Computed values

A C atom (bonded to H, 2 C and Mo; one of 12 alike) of intact adsorbed Mo(C6H6)2 on dried amorphous SiO2, with strained, exposed Si and 1.4 free OH per nm² (coverage 0.69 per nm²) was studied in r2SCAN+rVV10 (remark: one small patch, and a learned potential made the glass; the surface is metastable, as it has a lower form), where its internuclear distance of the carbon-hydrogen bond equals 1.08 angstrom, its d_min(C–C) equals 1.40 angstrom, its longest C–C bond length equals 1.42 angstrom, its internuclear distance of the carbon-molybdenum bond equals 2.32 angstrom and its height h above the top non-H atom of the adsorbate-free slab equals 0.6 angstrom.
A C atom (in C5HF6O2; bonded to H and 2 C, and to Si of the surface) of reacted hexafluoroacetylacetone (enol) (split into C5HF6O2 (on N and Si) and H (on N)) on clean β-Si3N4(0001) surface (0.67 nm⁻² coverage) was studied in r2SCAN+rVV10 (remark: the surface is metastable, as it has a lower form; other products may be lower), where its internuclear distance of the carbon-hydrogen bond equals 1.09 angstrom, its d_min(C–C) equals 1.56 angstrom, its longest C–C bond length equals 1.62 angstrom, its C–Si(surf) bond length equals 1.90 angstrom and its height h above the top non-H atom of the adsorbate-free slab equals 1.1 angstrom.